First-principles data

HSE06 gives CaNi₃Al₂ (P6/mmm) a V/N of 15.0 Å^3/atom.

rVV10 gives WTiS₂Se₂ (P6̄m2) a V/N of 20.5 Å^3/atom.

PET-OMat-S (machine-learned potential) predicts that OsGaIn (I4mm) has a V/N of 16.9 Å^3/atom.

MACE-MPA-0 (machine-learned potential) predicts that Cs4Au3Ag (Pmm2) has a V/N of 43.7 Å^3/atom.